Simulation summary

When FeSbTe (P2₁/c, #14) is calculated with r2SCAN, the formation enthalpy is -0.01 eV per atom.
We ran r2SCAN on Cu₂InBSe₄ (I4̄, #82) and found that its density ρ is 5.73 g/cm3, its decomposition energy (negative if stable) is 51 meV/atom and its atomisation energy per atom is 3.66 eV per atom.
When the L12 Cu₃Au(221) surface (Pm3̄m, #221) is calculated with r2SCAN, the work function Φ is 4.70 eV.
We ran r2SCAN on the (111) surface plane of Tm-Pt-Cu compound TmPt₂Cu (P4/mmm, #123) and found that its work function Φ is 4.27 eV.
We ran r2SCAN on open-framework Si (Si24) and found that its formation enthalpy is 0.11 eV per atom.
When Zn₂CoTeO₆ (C2/c, #15) is calculated with r²SCAN+U, the volume is 11.5 Å³ per atom.
We ran r2SCAN on Li8NbO6 (P-1) and found that its formation enthalpy is -2.19 eV per atom.
When the (0001) surface plane of Na₂NbI₆ (sodium niobium iodide) (R3̄, #148) is calculated with r²SCAN+rVV10, the E_vac − E_VBM is 5.69 eV.